Simulation summary

| Formula | Case | Functional | Remark | Result |
|---|---|---|---|---|
| gaseous AlH3(C2H4) | name: (ethylene)trihydridoaluminium | ωB97M-V//ωB97X-D3(BJ) | - | C 2p character of the excess-electron orbital in the relaxed anion 83 %; H 1s character of the excess-electron orbital in the relaxed anion 7 %; Al 3p character of the excess-electron orbital in the relaxed anion 5 %; excess-electron orbital RMS radius (optimised anion) 1.8 angstrom |
| gaseous CF3C≡CF | name: tetrafluoropropyne | ωB97M-V//ωB97X-D3(BJ) | - | C 2p character of the excess-electron orbital in the relaxed anion 61 %; C 2s character of the excess-electron orbital in the relaxed anion 18 %; F 2p character of the excess-electron orbital in the relaxed anion 10 %; added-electron orbital character not attributable to occupied free-atom shells (geometry-optimized anion) 10 %; excess-electron orbital RMS radius (optimised anion) 1.7 angstrom |
| gaseous CS | name: carbon monosulfide | ωB97M-V//ωB97X-D3(BJ) | - | C 2p character of the excess-electron orbital in the relaxed anion 63 %; S 3p character of the excess-electron orbital in the relaxed anion 30 %; added-electron orbital character not attributable to occupied free-atom shells (geometry-optimized anion) 7 %; excess-electron orbital RMS radius (optimised anion) 1.8 angstrom |
| gaseous AlMe(acac) | name: (acetylacetonato)(methyl)aluminium | ωB97M-V//ωB97X-D3(BJ) | a ground state's spin is unsure | C 2p character of the excess-electron orbital in the relaxed anion 65 %; O 2p character of the excess-electron orbital in the relaxed anion 21 %; H 1s character of the excess-electron orbital in the relaxed anion 9 %; added-electron orbital character not attributable to occupied free-atom shells (geometry-optimized anion) 5 %; excess-electron orbital RMS radius (optimised anion) 2.0 angstrom |
| gaseous W(CO)5(NH3) | name: amminepentacarbonyltungsten | ωB97M-V//ωB97X-D3(BJ) | - | C 2p character of the excess-electron orbital in the relaxed anion 49 %; O 2p character of the excess-electron orbital in the relaxed anion 20 %; N 2s character of the excess-electron orbital in the relaxed anion 6 %; H 1s character of the excess-electron orbital in the relaxed anion 6 %; W 5d character of the excess-electron orbital in the relaxed anion 5 %; added-electron orbital character not attributable to occupied free-atom shells (geometry-optimized anion) 12 % |
| gaseous InF3(C2H4) | name: (ethylene)trifluoroindium | ωB97M-V//ωB97X-D3(BJ) | - | C 2p character of the excess-electron orbital in the relaxed anion 79 %; In 5s character of the excess-electron orbital in the relaxed anion 8 %; F 2p character of the excess-electron orbital in the relaxed anion 5 %; excess-electron orbital RMS radius (optimised anion) 1.8 angstrom |
| gaseous Zn(OH)(acac) | name: (acetylacetonato)(hydroxo)zinc | ωB97M-V//ωB97X-D3(BJ) | - | C 2p character of the excess-electron orbital in the relaxed anion 62 %; O 2p character of the excess-electron orbital in the relaxed anion 23 %; H 1s character of the excess-electron orbital in the relaxed anion 9 %; added-electron orbital character not attributable to occupied free-atom shells (geometry-optimized anion) 6 %; excess-electron orbital RMS radius (optimised anion) 2.1 angstrom |
| gaseous Zn(allyl) | name: (allyl)zinc | ωB97M-V//ωB97X-D3(BJ) | - | C 2p character of the excess-electron orbital in the relaxed anion 50 %; Zn 4s character of the excess-electron orbital in the relaxed anion 36 %; added-electron orbital character not attributable to occupied free-atom shells (geometry-optimized anion) 11 %; excess-electron orbital RMS radius (optimised anion) 2.5 angstrom |
| gaseous TaCl4(acac) | name: (acetylacetonato)tetrachlorotantalum | ωB97M-V//ωB97X-D3(BJ) | - | C 2p character of the excess-electron orbital in the relaxed anion 48 %; Ta 5d character of the excess-electron orbital in the relaxed anion 28 %; Cl 3p character of the excess-electron orbital in the relaxed anion 11 %; O 2p character of the excess-electron orbital in the relaxed anion 6 %; H 1s character of the excess-electron orbital in the relaxed anion 5 %; excess-electron orbital RMS radius (optimised anion) 2.3 angstrom |
| gaseous ZrCl4(py) | name: tetrachloro(pyridine)zirconium | ωB97M-V//ωB97X-D3(BJ) | - | C 2p character of the excess-electron orbital in the relaxed anion 66 %; N 2p character of the excess-electron orbital in the relaxed anion 16 %; Zr 4d character of the excess-electron orbital in the relaxed anion 12 %; excess-electron orbital RMS radius (optimised anion) 2.3 angstrom |